DFT results

| formula | system | theory | remark | hole barrier Φh at the interface with positive bound polarization charge [eV] |
|---|---|---|---|---|
| a shorted capacitor of polar (Pca21) ZrO2 (001) between Pt(111) electrodes | 8 cation planes thick, fcc Pt strained to fit the film, abrupt single-domain model, polarization counted from cubic fluorite | r2SCAN+rVV10 | the same calculation in HSE06 missed its lab check; the electrode is strained by up to 5.3%; an electrode reconstructed | 1.48 |